First-principles data

## amorphous Al2O3 with 7.2 OH per nm², reaction Hhfac → hfac* + H* (by O-H scission; Hhfac = hexafluoroacetylacetone (enol)), 1.11 nm² cell, gas at 10 Pa
transition-state theory on ωB97M-V//r2SCAN+rVV10 results
remark: r2SCAN+rVV10 missed its lab check on sticking probabilities; no saddle was found; one patch of a glass that a learned potential made; the path is probably at a poor site; the product can fall back, so it assumes a further step that takes 1 s; the slab has a lower form; with estimated vibrations
log₁₀ of the net reaction rate per surface site (s⁻¹) at 150 °C, side reactions ignored: -4.1
log₁₀ of the net reaction rate per surface site (s⁻¹) at 250 °C, side reactions ignored: -6.1
log₁₀ of the net reaction rate per surface site (s⁻¹) at 350 °C, side reactions ignored: -7.6
log₁₀ of the net reaction rate per surface site (s⁻¹) at 450 °C, side reactions ignored: -8.7

## SrNiGe (Pnma, No. 62), r2SCAN structure, axes b < a < c
LAK results
ballistic conductance per unit area across the (111) plane: 0.289 ×10¹⁵ S/m²

## the gas-phase dissociative ionization e⁻ + CFClI → CClI + F⁺ + 2 e⁻
PBE0-D3(BJ)//ωB97X-D3(BJ) results
remark: not checked against measurements
0 K thermochemical limit for the reaction: 21.84 eV

## Si0.5Ge0.5(100), with OH on each dimer's Si and H on its Ge, on alternate sides of the row, reaction OH* + BuSH → SBu* + H2O (BuSH = butanethiol), 1.22 nm² cell, gas at 10 Pa
transition-state theory on HSE06-D3(BJ)//r2SCAN+rVV10 results
remark: r2SCAN+rVV10 missed its lab check on sticking probabilities; one random arrangement of the alloy; with estimated vibrations
Arrhenius activation energy at 250 °C, relative to the adsorbed state: 1.35 eV
log k (base 10, k in s⁻¹) for the surface reaction from the adsorbed state at 250 °C: -1.4
log10(k_−1/s⁻¹) for the reverse step at 250 °C: 0.4
log10 of the reaction probability per surface collision at 250 °C: -12.6

## polar orthorhombic (Pca21) ZrO2 with Y on 6.25% of the cation sites, Gd on 6.25% of the cation sites and compensating vacancies on 3.12% of the O sites, stress-free, one quasi-random Zr28Y2Gd2O62 cell
LDA results
remark: a more distorted form of the stress-free polar phase is lower
average low-frequency dielectric constant at constant strain: 30.7
long-axis (a) static dielectric constant, strain-clamped: 20.7
strain-clamped static dielectric constant ε_bb: 26.3
static dielectric constant along the polar c axis at fixed strain: 45.0

## bare Co(0001), reaction MoCl5 → MoCl4* + Cl*, 0.84 nm² cell, gas at 10 Pa
transition-state theory on rev-vdW-DF2//r2SCAN+rVV10 results
remark: this method missed its lab check on sticking probabilities; an upper limit; no saddle was found
log10 of the reaction probability per surface collision at 250 °C: 0.0

## reaction Ti(N(CH3)2)* → Ti(CH3NCH2)* + H* on Al-terminated Al3Ti(110)
harmonic transition-state theory on rev-vdW-DF2 results
remark: this method missed its lab check on barriers; the program warned about an electronic state; the barrier may be too low, as DFT didn't follow the whole path
base-10 logarithm of the forward reaction rate constant in s⁻¹ at 200 °C: 8.1
base-10 logarithm of the forward reaction rate constant in s⁻¹ at 300 °C: 8.9
base-10 logarithm of the forward reaction rate constant in s⁻¹ at 400 °C: 9.5

## gaseous GaMe2I⁻, doublet, anion of: iododimethylgallium
ωB97X-D3(BJ) results
Hirshfeld charge on Ga: 0.07 e
Hirshfeld group charge of each methyl ligand: -0.31 e
Hirshfeld charge on I: -0.45 e
Hirshfeld spin population on the Ga atom: 0.70
Hirshfeld fragment spin population per methyl ligand: 0.11
Hirshfeld spin population on the I atom: 0.08